Computed values

GGA-PBEsol run on Ba2V5O9 [P4/mmm] finished: density of states N(E) averaged over approximately E_F ± 0.4 eV = 0.390 states/eV per atom
HSE06 run on YZr11 [P6/mmm], neutral Zr vacancy (next to 2 Y and 10 Zr), 36-atom cell finished: density of states N(E) averaged over approximately E_F ± 0.4 eV = 0.918 states/eV per atom
HISS run on CaFeIrP2 [I-4m2] finished: density of states N(E) averaged over approximately E_F ± 0.4 eV = 0.201 states/eV per atom
r²SCAN+SOC run on Ca2Ir3AuGe4 [P-4m2], neutral Au-on-Ge antisite defect (site 2 of 3), 30-atom cell (remark: doubtful: the average over energy may be far from the value at the Fermi level itself, and can even change the other way) finished: density of states N(E) averaged over approximately E_F ± 0.4 eV = 0.536 states/eV per atom
HSE06 run on MoNi5 [F-43m], Nb substituting for Mo, 1 in 4 finished: density of states N(E) averaged over approximately E_F ± 0.4 eV = 0.545 states/eV per atom
HLE17 run on MoAl [Fd-3m] (remark: doubtful: the average over energy may be far from the value at the Fermi level itself, and can even change the other way) finished: density of states N(E) averaged over approximately E_F ± 0.4 eV = 0.401 states/eV per atom
GGA-PBEsol run on TiNbCo4Al2 [P-4m2], neutral Al-on-Ti antisite defect, 32-atom cell finished: density of states N(E) averaged over approximately E_F ± 0.4 eV = 0.775 states/eV per atom
HISS run on HfTi4N [P-1] finished: density of states N(E) averaged over approximately E_F ± 0.4 eV = 0.457 states/eV per atom
r²SCAN run on Hf5C3Si2 [C2/m], neutral vacant Si site, 30-atom cell finished: density of states N(E) averaged over approximately E_F ± 0.4 eV = 0.307 states/eV per atom
r²SCAN run on MoRu5 [Amm2], Nb substituting for Mo, 1 in 6 finished: density of states N(E) averaged over approximately E_F ± 0.4 eV = 0.851 states/eV per atom
GGA-PBEsol run on TiRh2Sn [I4/mmm], neutral Rh vacancy, 32-atom cell (remark: doubtful: the average over energy may be far from the value at the Fermi level itself, and can even change the other way) finished: density of states N(E) averaged over approximately E_F ± 0.4 eV = 0.504 states/eV per atom
LDA run on GaSiSn2Bi2 [Pm] finished: density of states N(E) averaged over approximately E_F ± 0.4 eV = 0.518 states/eV per atom, ΔH_mix relative to GaSnBi (I4mm) and SiSnBi (I4mm) = 7.044 meV atom⁻¹
optB88-vdW run on Ti2Sn [P6_3/mmc] (remark: doubtful: the average over energy may be far from the value at the Fermi level itself, and can even change the other way) finished: density of states N(E) averaged over approximately E_F ± 0.4 eV = 0.927 states/eV per atom
HSE06 run on PdNi2B [Cmcm], C incorporated on the B sublattice, 1 in 6 finished: density of states N(E) averaged over approximately E_F ± 0.4 eV = 0.361 states/eV per atom
r²SCAN run on Ta3Nb3Pt2 [R32], neutral Pt-on-Nb antisite defect, 32-atom cell finished: density of states N(E) averaged over approximately E_F ± 0.4 eV = 0.864 states/eV per atom
rMS-RPBEl run on Ti3Nb2Al2C3 [R-3m], neutral vacant C site (next to 3 Nb and 3 Ti), 40-atom cell finished: density of states N(E) averaged over approximately E_F ± 0.4 eV = 0.396 states/eV per atom